Computed values

Calculations on δ-TiH2(111) (Fm-3m, no. 225) (thickness t = 12.8 Å) with PW91 yield a workfunction of 4.18 eV.